First-principles data

According to r2SCAN, Ba2Ir3AgSn4 in P-4m2 has a mean density of states in a window of roughly ±0.4 eV centred on E$_F$ of 0.653 states/eV per atom.
According to PBEsol, As substituting for Zn (6-fold site) in Zr3Zn3N in Fd-3m (1 in 12) has a mean density of states in a window of roughly ±0.4 eV centred on E$_F$ of 0.604 states/eV per atom.